DFT results

r2SCAN predicts that Al7 Au8 In1 Na2 (P1) has a mass per unit volume of 8.43 g/cm³, an E_hull (compound itself excluded from the hull) of 27 meV/atom, a cohesion energy of 3.60 eV atom⁻¹ and a density of states at the Fermi energy of 0.20 per eV per atom. HSE06 predicts that ordered In0.5Al0.5O (P2_13) has a volume of 16 Å³ per atom. r2SCAN+rVV10 predicts that rock-salt tin antimonide has a heat of formation of 0.0 eV atom⁻¹. r2SCAN+U predicts that Li2FeCrO4 (R-3m) has a heat of formation of -2.2 eV atom⁻¹. PBEsol gives ordered Hf0.5Zr1.5Sb (P-4m2) a total magnetic moment per atom of 0.0 μ_B/atom. a calculation of effective masses (r2SCAN on HSE06's structure, without spin-orbit coupling) predicts that kyawthuite (bismuth antimonate) (C2/c) has a smallest principal effective mass of holes of 0.96 m_0, a highest hole effective mass in any crystal direction of 16.55 m_0, a splitting between the top two valence bands at the VBM of 0.21 eV, a minimum energy separation to the next conduction band for states near the CBM of 0.61 eV and a minimum VB1–VB2 splitting over states near the VBM of 0.10 eV. r2SCAN gives K1 Na1 O5 Ti2 (Cm) a total magnetic moment per atom of 0.0 μ_B/atom. r2SCAN gives Li3ScF6 (R-3) (no spin) a heat of formation of -3.6 eV atom⁻¹. r2SCAN+rVV10 predicts that KBr3 (Pbca) has a heat of formation of -1.0 eV atom⁻¹. r2SCAN+rVV10 gives Br3 Ca1 In1 (Cmcm) a computed energy gap of 3.3 eV. r2SCAN gives As1 Ge3 Na3 P2 (R3m) a highest hole effective mass in any crystal direction of 2.29 m_0, a splitting between the top two valence bands at the VBM of 1.13 eV and a valence-band complexity factor of 21.3. r2SCAN gives As2 Ba1 O8 Ti1 (C2/m) a heat of formation of -2.3 eV atom⁻¹. rev-vdW-DF2 gives Hf1 I1 (P4/nmm) a total magnetic moment per atom of 0.0 μ_B/atom. r2SCAN predicts that CsKHfCl6 (P-43m) has a mass per unit volume of 3.45 g/cm³, an E_hull (compound itself excluded from the hull) of 8 meV/atom and a cohesion energy of 4.04 eV atom⁻¹. r2SCAN gives RbAg3S2 (P-3m1) a heat of formation of -0.5 eV atom⁻¹. an independent-particle absorption spectrum (r2SCAN, shifted to HSE06's gap) gives As1 Cu1 Na2 (Cmcm) (remark: by direct transitions alone, 0.34 eV above the indirect gap) an optical absorption edge taken at α = 1 μm⁻¹ of 1.63 eV. r2SCAN gives berlinite (aluminum orthophosphate) (P3_121) a frequency of the strongest IR mode between 770 and 1250 cm⁻¹ of 1101 cm-1, a fraction of the full-spectrum IR intensity in the strongest line between 770 and 1250 cm⁻¹ of 35 %, a band strength A of the most intense infrared absorption within 770–1250 cm⁻¹ of 1565 km/mol per formula unit and a total IR intensity per unit volume between 770 and 1250 cm⁻¹ of 40.01 km/mol per Å³. r2SCAN predicts that Si1 Th1 Zn1 (P6_3/mmc) has a resistivity ρ at 300 K of 19 micro-ohm cm. a switching path predicts that t-barium tin tetrafluoride has an intrinsic coercive field of 0.0 MV/cm. r2SCAN gives Ge2 Mn2 Th1 (I4/mmm) a current spin polarization of 0.0 %, a smallest principal plasma frequency of 1.89 eV, a maximum directional plasma frequency ω_p,max of 2.94 eV, a resistivity–MFP product of 37.0 10⁻¹⁶ Ω m², a ρ_0λ along the optimal transport axis of 24.3 10⁻¹⁶ Ω m² and a resistivity × electron MFP, worst axis of 50.1 10⁻¹⁶ Ω m². HSE06 gives TlTaOI4 (C2) a computed energy gap of 1.3 eV. r2SCAN predicts that ordered Hf0.5Zr0.5O2 (P-4m2) has a mass per unit volume of 8.25 g/cm³, an E_hull (compound itself excluded from the hull) of 38 meV/atom and a cohesion energy of 7.64 eV atom⁻¹. PBEsol predicts that Hf1 Pd1 Rh2 (P4/mmm) (wavelength: 633, thickness: 10) has a ⟨σ_abs⟩/V over the 400–700 nm band for a small sphere in H₂O of 8.9 μm² per μm³, a ⟨σ_abs⟩/V over the 700–1350 nm band for a small sphere in H₂O of 5.6 μm² per μm³ and a mean imaginary relative permittivity ε″ due to interband transitions in the 800–2500 nm range of 35.5. optB86b-vdW predicts that SnO (Pnma) has a total magnetic moment per atom of 0.0 μ_B/atom.